At the r2SCAN level, Si at an interstitial site (Siᵢ) in cubic ZrC in Fm3̄m (remark: not checked against measurements) shows an E_sol(Si) vs. bulk Si of 4.82 eV.
According to rev-vdW-DF2, the dissociation of adsorbed MoO₂Br₂ into adsorbed MoOBr₂ and O on the Mo-covered, Si-terminated Mo₃Si(110) surface (17.7 Mo nm⁻²) (1.35 nm² cell) (remark: this method missed its lab check on clean surfaces' barriers; it may split as it lands; the barrier may be too high, as the path starts above the reactants' lowest state) has an activation energy (Ea) relative to the adsorbed reactant state of 0.43 eV.
According to rev-vdW-DF2//r2SCAN+rVV10, the etch step (*Si)2(*SiH)Si• + IF5(g) → (*Si)2(*SiH)SiF + IF4(g) (the dangling bond taking F from IF5) on (2×1) Si(100) with one hydrogen atom chemisorbed on each atom of the surface dimers (1.18 nm² cell) (remark: r2SCAN+rVV10 missed its lab check on barriers; semilocal DFT tends to lower or remove radicals' barriers) has an activation energy from the adsorbed state of -0.03 eV and a barrier height relative to the separated reactants of -0.37 eV.
At the DLPNO-CCSD(T)/CBS//B3LYP-D4 plus ωB97M-V/SMD solvation level, the aqueous reaction CH3C(O)OOH + H12OSi6 (SMILES O[SiH]1[SiH2][SiH2][SiH2][SiH2][SiH2]1) → CH3COOH + H12O2Si6 (SMILES O[SiH]1O[SiH2][SiH2][SiH2][SiH2][SiH2]1) (undissociated molecules at 1 mol/L in pure water, no explicit solvent) (remark: checked against only a few measurements) shows a Gibbs free energy of reaction at 25 °C of -521.8 kJ/mol.
According to LAK ΔSCF on r2SCAN geometries, an In atom (neighbours O at 2.11, 2.15, 2.21, 2.26 and 2.26 Å; H at 1.85 Å; nearest metal Ga at 3.01 Å; 1.85 Å from the defect) at an O vacancy holding one H (charge -1; as H on metal; the missing O was bonded to 2 In and 1 Ga; nearest metals In at 1.9 Å, In at 2.0 Å, Ga at 2.8 Å, In at 3.4 Å and In at 3.4 Å) in amorphous In-Ga-O with In:Ga = 2:1 (remark: not checked against measurements; a learned potential made the glass; it may ionize in a larger cell; metals trap two of the electrons, and in HSE06 such forms are almost never as stable as charge +1; includes a lasting rearrangement of the glass; without the cell's charged background, about 0.2 eV higher per unit of positive charge) has an In 3d core-level binding energy shift relative to the In average in the defect-free film of -0.28 eV.
According to r2SCAN, interstitial O in Nb2N in P-31m (most stable site, O next to 6 Nb and 2 N) (remark: rough, from a coarse k-mesh) has a trace of the relaxation volume tensor of 2.9 Å3.
At the r2SCAN level, hexagonal HfB₂ in P6/mmm (AlB2-type structure, in shear on (0001) along [2-1-10], other stresses relaxed) shows a minimum Hf–B distance at maximum stress among atoms that are neighbors in the unstrained crystal of 2.37 angstrom, a maximum Hf–B bond length at peak stress (bonds as defined in the unstrained crystal) of 2.94 angstrom, a d_min(B–B) at peak stress (neighbor pairs of the unstrained lattice) of 1.79 angstrom and a longest B–B bond length at peak stress (bonds as defined in the unstrained crystal) of 1.81 angstrom.
At the r2SCAN ΔSCF on r2SCAN+rVV10 geometries level, a surface W atom (bonded to 10 W, and to Ti of the adsorbate; level with the adsorbate-free surface's top heavy atom; one of 2 alike) beside the adsorbed product of the step Ti(NMe2)3* → Ti(NMe2)2* + NMe2* (earlier: Ti(NMe2)4 dissociates at its bond to NMe2) on bare W(110) (coverage 0.88 per nm²) (remark: its lab check passed, but had no case like this; the product may have lower forms) shows a BE(W 4f7/2) relative to the Fermi edge with single-line experimental calibration of 30.78 eV, a W 4f7/2 CLS relative to the substrate component of -0.61 eV, an initial-state contribution to the W 4f7/2 core-level shift relative to the substrate peak of -0.52 eV and a core-hole screening contribution to the W 4f7/2 BE shift relative to the substrate signal of -0.09 eV.
At the ωB97M-V/C-PCM//B3LYP-D4 level, the aqueous oxidation of the Ge-Si bond of Ge(SiH3)(OH)F-SiH3 (a cluster model of SiGe) by peracetic acid (3 further explicit waters, etchant at 1 mol/L, multistep oxidation) (remark: this method missed its lab check; ωB97M-V's barriers for Ge and SiGe are far above those from measured etch rates) shows a largest free energy barrier at 25 °C measured from the reactants or any preceding minimum of 78.7 kJ/mol and a base-10 logarithm of the per-bond Eyring rate in s⁻¹ at 25 °C and an etchant concentration of 1 mol L⁻¹ of -1.0.
At the LAK on r2SCAN geometries level, an O atom (neighbours In at 2.07 Å (which has 4 O), In at 2.13 Å (5 O), In at 2.13 Å (5 O); 2.58 Å from the defect) at an O vacancy with one H 3.2 Å away (charge 0; as H on metal; the missing O was bonded to 3 In and 1 Ga; the metals nearest to the vacant site are In at 1.9 Å, Zn at 2.1 Å, In at 2.3 Å, Ga at 3.0 Å and Ga at 3.5 Å) in low-density amorphous InGaZnO₄ (5.53 g/cm³) (remark: not checked against measurements; a learned potential made the glass; this form is never the stable one in HSE06) shows a ¹⁷O isotropic hfcc of -94.0 MHz, a ¹⁷O hyperfine principal value (smallest in magnitude) of -84.0 MHz, a ¹⁷O hyperfine tensor eigenvalue of second-largest magnitude of -84.0 MHz and a largest-magnitude ¹⁷O A-tensor principal component of -114 MHz.
According to HSE06, a Mg substitutional on Cu (Mg_Cu) in cuprite Cu₂O (net spin 0 μB at charge +1 and 1 μB at charge 0) (remark: it has rearranged away from the named sites) has a mass-weighted displacement ΔQ between charge states +1 and 0 of 2.60 amu^½ Å and a peak atomic displacement for the +1/0 charge-state pair of 0.14 angstrom.
According to r2SCAN+rVV10//rev-vdW-DF2, the reaction Si2H6* → SiH3SiH2* + H* on Si-terminated PtSi(011) (axes b < a < c) precovered with 6.3 Cl per nm² (1.58 nm² cell) (remark: the same calculation in rev-vdW-DF2 missed its lab check on clean surfaces' barriers; the clean surface was searched harder than the layer; it binds differently on the clean surface) has a coverage-induced shift of the transition-state energy from its clean-surface value, both relative to the gas phase of 0.42 eV.